Crystal & Space group & System & Theory & Remark & Result \\
\hline
ordered W0.75Mo0.25Si2 & #47 & - & DFT-r2SCAN & - & density of electronic states g(E) within roughly 0.4 eV on either side of the Fermi level 0.104 states/eV per atom \\
Mg2Pb & P-3m1 & - & DFT-PBEsol & - & density of electronic states g(E) within roughly 0.4 eV on either side of the Fermi level 0.388 states/eV per atom \\
YB6 & #221 & La on the Y site (LaY), substitution level 1/8 & DFT-PBEsol & - & density of electronic states g(E) within roughly 0.4 eV on either side of the Fermi level 0.123 states/eV per atom \\
ScTe & #194 & neutral Sc self-interstitial (Sc_i), supercell of 32 atoms & DFT-PBE & - & density of electronic states g(E) within roughly 0.4 eV on either side of the Fermi level 0.752 states/eV per atom \\
VTaSe4 & #187 & with -0.8% equibiaxial strain applied parallel to (0001) & DFT-PBEsol & - & density of electronic states g(E) within roughly 0.4 eV on either side of the Fermi level 0.637 states/eV per atom; spin polarization near the Fermi level -8.82 %; largest single-site spin moment (m_max) 0.575 μB \\
Hf2SSe2Te & #156 & neutral Te self-interstitial (Te_i), supercell of 24 atoms & rev-vdW-DF2 & doubtful & density of electronic states g(E) within roughly 0.4 eV on either side of the Fermi level 0.136 states/eV per atom \\
TiMo3Al2C2 & P3m1 & - & DFT-PBEsol & - & density of electronic states g(E) within roughly 0.4 eV on either side of the Fermi level 0.449 states/eV per atom \\
InBP2 & #160 & Te on the P site (TeP) (4-fold site), substitution level 1/14 & DFT-r2SCAN & - & density of electronic states g(E) within roughly 0.4 eV on either side of the Fermi level 0.198 states/eV per atom \\
Mo3VS8 & #187 & - & DFT (LDA) & - & density of electronic states g(E) within roughly 0.4 eV on either side of the Fermi level 0.208 states/eV per atom; spin polarization near the Fermi level -2.60 %; largest single-site spin moment (m_max) 0.115 μB \\
Si2GeC & P-4m2 & - & DFT-PBEsol & - & density of electronic states g(E) within roughly 0.4 eV on either side of the Fermi level 0.191 states/eV per atom; highest Gamma-point phonon wavenumber of the calculated cell 610.1 cm-1 \\
rock-salt NbC & #225 & neutral N interstitial defect (N_i), supercell of 54 atoms & DFT-PBEsol & - & density of electronic states g(E) within roughly 0.4 eV on either side of the Fermi level 0.352 states/eV per atom \\
Ta3WN4 & P-6m2 & - & DFT-PBEsol & - & density of electronic states g(E) within roughly 0.4 eV on either side of the Fermi level 0.275 states/eV per atom \\
TaHfSe4 & #187 & I on the Se site (ISe) (next to 3 Hf), substitution level 1/16 & PBE+D3(BJ) & - & density of electronic states g(E) within roughly 0.4 eV on either side of the Fermi level 0.536 states/eV per atom \\
rock-salt ScN & - & S on the N site (SN), substitution level 1/16 & DFT (LDA) & - & density of electronic states g(E) within roughly 0.4 eV on either side of the Fermi level 0.073 states/eV per atom \\
NbO & #221 & Sb on the Nb site (SbNb), substitution level 1/12 & DFT-PBEsol & - & density of electronic states g(E) within roughly 0.4 eV on either side of the Fermi level 0.375 states/eV per atom \\
tetragonal WSi2 & #139 & neutral Si vacancy (VSi), supercell of 27 atoms & DFT-PBE & - & density of electronic states g(E) within roughly 0.4 eV on either side of the Fermi level 0.328 states/eV per atom \\
MnVC2 & #187 & neutral vanadium vacancy (Vac_V), supercell of 36 atoms & r²SCAN+rVV10 & - & density of electronic states g(E) within roughly 0.4 eV on either side of the Fermi level 0.359 states/eV per atom \\
C54-TiSi2 & - & In on the Si site (InSi), +2.4% biaxial strain in the (001) plane, 1/24 doping & DFT-r2SCAN & - & density of electronic states g(E) within roughly 0.4 eV on either side of the Fermi level 0.370 states/eV per atom \\
Co2NiAl & I4/mmm & Cd substituting for Al, 20% Cd & DFT-PBE & - & density of electronic states g(E) within roughly 0.4 eV on either side of the Fermi level 1.137 states/eV per atom; spin polarization near the Fermi level -67.25 %; net μ_spin per cell 16.44 μB; largest single-site spin moment (m_max) 1.505 μB \\
MgLi & #166 & - & WC & - & density of electronic states g(E) within roughly 0.4 eV on either side of the Fermi level 0.415 states/eV per atom \\
MnAl12 & Im-3 & Si substituting for Al, 1 in 24 & DFT-PBEsol & - & density of electronic states g(E) within roughly 0.4 eV on either side of the Fermi level 0.305 states/eV per atom \\
(10-10) hcp Zn surface & - & 11.3 Å slab & DFT-PBEsol & doubtful & density of electronic states g(E) within roughly 0.4 eV on either side of the Fermi level 0.257 states/eV per atom \\
LiHg3 & #194 & In on the Li site (InLi), +1.2% biaxial strain in the (0001) plane, 1/6 doping & DFT-PBEsol & - & density of electronic states g(E) within roughly 0.4 eV on either side of the Fermi level 0.299 states/eV per atom \\
NbSnS2Se2 & #156 & neutral antisite Sn on the Se sublattice (SnSe) (next to 3 Nb), supercell of 24 atoms & PBE+D3(BJ) & - & density of electronic states g(E) within roughly 0.4 eV on either side of the Fermi level 0.407 states/eV per atom \\
RbAgF3 & #221 & neutral Rb vacancy (VRb), supercell of 35 atoms & DFT-r2SCAN & - & density of electronic states g(E) within roughly 0.4 eV on either side of the Fermi level 0.290 states/eV per atom \\
alpha-NiS & P63/mmc & - & DFT-r2SCAN & - & density of electronic states g(E) within roughly 0.4 eV on either side of the Fermi level 0.703 states/eV per atom \\
Nb4C2PS & P-6m2 & O substituting for C, under +2.4% of biaxial strain in the (0001) plane, 1 in 8 & DFT-PBEsol & - & density of electronic states g(E) within roughly 0.4 eV on either side of the Fermi level 0.437 states/eV per atom \\
MgAg5Cd4 & P4/mmm & - & DFT-r2SCAN & - & density of electronic states g(E) within roughly 0.4 eV on either side of the Fermi level 0.245 states/eV per atom \\
ZrTiN2 & R-3m & - & DFT-PBE & - & density of electronic states g(E) within roughly 0.4 eV on either side of the Fermi level 0.398 states/eV per atom \\
HfZrC2 & R-3m & under +1% of biaxial strain in the (0001) plane ({111} on the underlying cubic axes) & DFT-PBE & - & density of electronic states g(E) within roughly 0.4 eV on either side of the Fermi level 0.158 states/eV per atom \\
BaSrCoMnO5 & #47 & - & DFT-PBE & - & density of electronic states g(E) within roughly 0.4 eV on either side of the Fermi level 0.444 states/eV per atom; spin polarization near the Fermi level -56.83 %; largest single-site spin moment (m_max) 3.095 μB; E_mix (ref. Sr2CoMnO5 and Ba2CoMnO5, both P4/mmm) 6.851 meV atom⁻¹ \\
AgCuAl & #44 & Cd on the Al site (CdAl), x_Cd = 20% & DFT (LDA) & - & density of electronic states g(E) within roughly 0.4 eV on either side of the Fermi level 0.226 states/eV per atom \\